Simulation summary

GeSb2Se4 [R3m] / r²SCAN+rVV10 / hole mass (harmonic mean over directions): 0.149 m_e